The reaction AlMe3 → AlMe2* + Me* (dissociative adsorption) on bare Rh(111) (0.99 nm² cell) was studied in r2SCAN+rVV10 (remark: r2SCAN+rVV10's magnetism here may be an artefact), where its ZPE correction to the activation barrier, relative to the adsorbed state equals -0.02 eV, its ZPE contribution to the saddle-point energy relative to the separated reactants equals 0.03 eV, its ZPE shift of the initial-state adsorption energy (before reaction) equals 0.04 eV and its zero-point correction to ΔE_rxn, from the separated reactants to the product equals 0.02 eV.
Within r2SCAN+rVV10, the etch step (*O)SiF3 + CF4(g) → *OCF3 + SiF4(g) (CF4 breaking the last Si-O back bond; once the site has reacted with 2 HF) on hydroxylated (101) face of α-cristobalite (SiO2) bearing 4.9 Q³ silanols per nm² (1.63 nm² cell) is found to have a zero-point energy correction to the barrier relative to the adsorbed reactant of 0.00 eV, a vibrational zero-point correction to the saddle-point energy relative to the infinitely separated reactants of 0.02 eV, a zero-point energy term in the adsorption energy of the pre-reaction complex of 0.02 eV and a ΔE_ZPE (separated reactants → separated products) of 0.00 eV.
Within r2SCAN+rVV10, the reaction H2(g) + Cl* → H* + HCl(g) (exchange with a surface group; the molecule's H atom bonds to the surface group's Cl atom, and the rest of the molecule stays on the surface) at a surface Ga atom at the trench's edge on otherwise clean GaAs(001) with the β2(2×4) reconstruction (a neighbouring As bears H, 2.55 nm² cell) is found to have a ZPE correction to the activation barrier, relative to the adsorbed state of 0.02 eV, a ZPE contribution to the saddle-point energy relative to the separated reactants of 0.09 eV, a ZPE shift of the initial-state adsorption energy (before reaction) of 0.07 eV and a ZPE(separated products) − ZPE(separated reactants) of 0.06 eV.
Within r2SCAN+rVV10, the reaction Si2H6(g) → Si2H5* + H* (dissociative adsorption; Si2H5 goes to the Sn atom and H to the Ge atom) at neighbouring atoms of two dimers in one row (bare Ge and bare Sn) on clean Ge(001)-2×1 (2.56 nm² cell) is found to have a ZPE correction to the activation barrier, relative to the adsorbed state of -0.09 eV, a ZPE contribution to the saddle-point energy relative to the separated reactants of -0.06 eV, a ZPE shift of the initial-state adsorption energy (before reaction) of 0.02 eV and a zero-point correction to ΔE_rxn, from the separated reactants to the product of 0.00 eV.
The reaction O-H* + Ti(OiPr)4 → O-Ti(OiPr)3* + iPrOH (first ligand exchange) on amorphous HfO2 with 6.7 OH per nm² (1.19 nm² cell) was studied in r2SCAN+rVV10 (remark: crowded by its periodic images; one patch of a glass that a learned potential made), where its ZPE correction to the activation barrier, relative to the adsorbed state equals -0.08 eV and its ZPE contribution to the saddle-point energy relative to the separated reactants equals -0.07 eV.
The reaction SiHCl3(g) → SiHCl2* + Cl* (dissociative adsorption) at the two atoms of one dimer (bare Si and bare Si) on H-passivated Si(001)-2×1, except at the reaction site, with a single subsurface Sb atom just below that site (2.36 nm² cell) was studied in r2SCAN+rVV10, where its ZPE correction to the activation barrier, relative to the adsorbed state equals 0.00 eV, its ZPE contribution to the saddle-point energy relative to the separated reactants equals 0.01 eV, its ZPE shift of the initial-state adsorption energy (before reaction) equals 0.01 eV and its zero-point correction to ΔE_rxn, from the separated reactants to the product equals 0.02 eV.
Within r2SCAN+rVV10, the etch step (*Ge)(*GeH)2GeH + H2O(g) → (*Ge)(*GeH)GeH(OH) + *GeH2 (H2O breaking the Ge-Ge chain bond) on hydrogen-terminated germanium (110) with one Ge-H bond per top-layer atom (1.36 nm² cell) is found to have a zero-point energy correction to the barrier relative to the adsorbed reactant of -0.08 eV, a vibrational zero-point correction to the saddle-point energy relative to the infinitely separated reactants of -0.05 eV, a zero-point energy term in the adsorption energy of the pre-reaction complex of 0.04 eV and a zero-point vibrational energy (ZPVE) contribution to the reaction energy from isolated reactants to product of 0.00 eV.
The ligand transfer F* + GeCl4 → Cl* + GeFCl3, which hands Cl to a top Al atom (originally bonded to 3 O and 3 F) on F-terminated α-Al2O3(0001) (15.3 F/nm²) (1.37 nm² cell) was studied in r2SCAN+rVV10, where its ZPE correction to the activation energy from the adsorbed state equals -0.02 eV, its change in zero-point energy from the separated reactants to the transition state equals -0.01 eV and its zero-point energy change upon adsorption prior to reaction equals 0.01 eV.
The etch step CHF3(g) → CHF (on 1 N) + 2 F (each on 1 Si), with the surface's Si-N parted (CHF3 breaking its C-F bond) on bare β-Si3N4(0001) (1.50 nm² cell) was studied in r2SCAN+rVV10 (remark: the surface is metastable, as it has a lower form), where its zero-point correction to the activation barrier (from the start of the path) equals -0.05 eV, its vibrational zero-point correction to the saddle-point energy relative to the infinitely separated reactants equals -0.03 eV and its zero-point vibrational energy (ZPVE) contribution to the reaction energy from isolated reactants to product equals 0.00 eV.
The etch step SF6(g) → F (on 1 Ti) + SF5 (on 1 O) (SF6 breaking its S-F bond) on bare anatase TiO2 (101) slab (1.16 nm² cell) was studied in r2SCAN+rVV10, where its ZPE correction to the activation energy from the adsorbed state equals -0.06 eV, its change in zero-point energy from the separated reactants to the transition state equals -0.05 eV, its zero-point energy change upon adsorption prior to reaction equals 0.01 eV and its change in zero-point energy from the separated reactants to the product equals 0.00 eV.
Within r2SCAN+rVV10, the reaction O-H* + ZnMe2 → O-ZnMe* + CH4 (first ligand exchange) on hydroxylated wurtzite ZnO(0001) with 5.6 bridging OH/nm² (1.08 nm² cell) (remark: the polar slab has an unscreened field; the saddle covers only a later part of the step) is found to have a ΔZPE of the activation barrier, relative to the path's initial state of -0.11 eV and a ZPE contribution to the saddle-point energy relative to the separated reactants of -0.06 eV.
Within r2SCAN+rVV10, the etch step (*Si)GeF3 + *Si-F → *Si + *Si + GeF4(g) (GeF4 leaving, with a neighbour's F; once the site has reacted with 2 F2; Ge in place of the reacting Si atom) on Si(100)-(2×1) passivated with one F per dimer atom (two per dimer) (1.18 nm² cell) is found to have a ZPE(TS) − ZPE(IS) of -0.05 eV and a zero-point correction to the reaction energy to the separated products of -0.06 eV.